Calculated properties

According to HSE06 ΔSCF on r²SCAN+rVV10 geometries, a C atom (in C6H17HfN2O; bonded to 3 H and N; one of 2 alike) of the adsorbed product of the step O-Hf(NEtMe)3* + H2O → O-Hf(NEtMe)2(OH)* + HNEtMe (earlier: Hf(NEtMe)4 binds at O-H and loses NEtMe as HNEtMe) on amorphous HfO2 with 6.7 OH per nm² (coverage 0.84 per nm²) (remark: its lab check passed, but had no case like this; one small patch, and a learned potential made the glass; the product may have lower forms) has a C 1s binding energy (referenced to the vacuum level of the adsorbate-free surface, calibrated to one measured line) of 289.67 eV.